Calculated properties

r2SCAN+rVV10 run on 1T-vanadium(IV) sulfide finished: DOS near E_F (about ±0.4 eV) = 0.531 states/eV per atom, spin polarisation near the Fermi level = 71.02 %, largest on-site spin moment = 1.102 μB
r2SCAN run on CsNaSb in I4/mmm, (100) surface, 5.5 Å film finished: E_vac − E_VBM = 1.54 eV
r2SCAN run on tetragonal Hf₃Ge₂ in P4/mbm, no. 127, magnesium replacing germanium, sublattice concentration 1/12 finished: ΔE_sub = 2.86 eV
rVV10 run on Ta9As2Te16 in P1, middle pair finished: DOS near E_F (about ±0.4 eV) = 0.419 states/eV per atom
PBEsol run on hexagonal Nb₄GaC₂P in P6̄m2, no. 187, lithium replacing gallium, sublattice concentration 1/4 finished: ΔE_sub = 1.39 eV
HSE06 run on BaLaPt8B2 in P6/mmm, neutral Pt vacancy (6-fold site), 36-atom cell, from the pure elements (remark: doubtful: it includes the strain energy of another functional's geometry) finished: ΔE_f = 0.69 eV
r2SCAN run on AgBrCl, ultrathin sheet (remark: doubtful) finished: workfunction = 6.51 eV
HSE06 run on monoclinic ZnC₄H₄O₄ in C2, no. 5, neutral vacant oxygen site (site 2 of 2), 52-atom host supercell finished: calculated largest gap near E_F = 4.638 eV, calculated energy of the lowest unoccupied state relative to the highest occupied state = 4.638 eV
HISS run on (010) monoclinic YSbS₃ surface in P2₁/m, no. 11, film 10.1 angstroms in thickness (remark: doubtful: it includes the strain energy of another functional's geometry) finished: E_surf = 0.43 J/m²
PBEsol run on trigonal Cd₈Te₃Se₄S in P3m1, no. 156 finished: V/N = 29.9 Å³ per atom
PET-OMat-S (machine-learned potential) run on rhombohedral Co₆Pd in R3̄m, no. 166 finished: C44 = 76.86 GPa, Poisson's ratio ν_H in the Hill approximation = 0.275, polycrystalline longitudinal sound velocity = 5.623 km s⁻¹, isotropic aggregate V_S = 3.130 km s⁻¹, Debye temperature from elastic wave velocities = 457.9 K
vdW-DF2 run on (110) orthorhombic Cd₃HgSe₄ surface in Pmn2₁, no. 31, film 11.3 angstroms in thickness finished: E_vac − E_VBM = 5.88 eV
LDA run on orthorhombic Mg₂Zn₅Te₇ in Imm2, no. 44, copper replacing zinc (site 2 of 3), sublattice concentration 1/10 (remark: doubtful: it includes the strain energy of another functional's geometry) finished: ΔE_sub = 1.18 eV
PET-MAD-S 1.6 (machine-learned potential) run on ZrIrP in P-62m finished: C44 = 78.62 GPa, Poisson's ratio ν_H in the Hill approximation = 0.311, polycrystalline longitudinal sound velocity = 5.229 km s⁻¹, isotropic aggregate V_S = 2.738 km s⁻¹, Debye temperature from elastic wave velocities = 365.8 K
HSE06 run on (010) orthorhombic BaIr₂Sn₂ surface in Fddd, no. 70, film 5.8 angstroms in thickness finished: DOS near E_F (about ±0.2 eV) = 0.459 states/eV per atom
r2SCAN run on monoclinic AgGaS₂O₈ in C2/m, no. 12 finished: bulk modulus K = 56 GPa
LDA run on tetragonal MgZn₂Se₃ in I4̄m2, no. 119 finished: m_e* = 0.11 m₀
r2SCAN run on Sn4GeSi9 in Cm, neutral Si vacancy (site 8 of 9), 42-atom cell (remark: doubtful: a label or description may not fit the structure that was computed) finished: DOS near E_F (about ±0.4 eV) = 0.152 states/eV per atom
rev-vdW-DF2 run on tetragonal Ti₅Se₄ in I4/m, no. 87, lithium replacing titanium (12-fold site), doped with 10% lithium finished: DOS near E_F (about ±0.4 eV) = 0.741 states/eV per atom
SevenNet-l3i5 (machine-learned potential) run on monoclinic Ti₂Ta₂Ge₃Si₅ in C2, no. 5, indium replacing silicon (next to 4 Ge, 5 Si, 3 Ta and 2 Ti), sublattice concentration 1/10 finished: ΔE_sub = 1.36 eV
r2SCAN run on tetragonal BaAg₂GaSn in P4/nmm, no. 129, magnesium replacing tin, doped with 25% magnesium finished: cell parameter a = 4.733 Å, unit-cell parameter c = 11.11 Å, average distance from the dopant site to its 4 nearest neighbors = 2.871 Å, change in average atomic volume = -1.117 %
WC run on monoclinic Ba₂ZnO₃ in C2/c, no. 15, ruthenium replacing zinc, sublattice concentration 1/4 (remark: doubtful) finished: calculated largest gap near E_F = 0.715 eV
PET-OMAD-S (machine-learned potential) run on orthorhombic Ba₃Sr₃Mg₂ in Immm, no. 71 finished: lowest optical phonon frequency at Γ (imaginary shown as negative) = 49.11 cm^-1
rev-vdW-DF2 run on rhombohedral SrAg₃Se₃ in R3̄, no. 148, gold replacing silver, sublattice concentration 1/12 (remark: doubtful: it includes the strain energy of another functional's geometry) finished: ΔE_sub = 0.44 eV
r2SCAN run on monoclinic La₂PdAl₂ in C2/m, no. 12, gallium replacing aluminum (4-fold site), sublattice concentration 1/12 finished: ΔE_sub = -0.21 eV
HISS run on tetragonal CeRhP in I4₁md, no. 109 finished: calculated bandgap energy = 0.00 eV
HSE06 run on triclinic Cs₃KH₄S₂Se₂ in P1, no. 1 finished: median optical transition energy = 8.834 eV
HSE06 run on monoclinic Y₂Sc₅N₇ in C2/m, no. 12 finished: formation energy per atom = -1.96 eV/atom
PBEsol+D3(BJ) run on (100) monoclinic Mg₂Zn₃Al₂ surface in C2/m, no. 12, film 9.1 angstroms in thickness (remark: doubtful: it includes the strain energy of another functional's geometry) finished: E_surf = 1.23 J/m²
PBEsol run on In7GaP6As2 in P3m1, Pb substituting for In (site 7 of 7), 1 in 21 (remark: doubtful) finished: ΔE_sub = 1.25 eV
r2SCAN run on Ba2Sr8Mg in C2/m, (100) surface, 8.3 Å film finished: nearest-neighbor distance averaged over all atoms = 3.864 Å, vertical distance between the film's topmost and bottommost nuclei = 7.668 Å, minimum nearest-neighbour distance = 3.718 Å
r2SCAN run on hexagonal Zr₅Sn₃S in P6₃/mcm, no. 193, neutral vacant tin site, 36-atom host supercell finished: DOS near E_F (about ±0.4 eV) = 0.543 states/eV per atom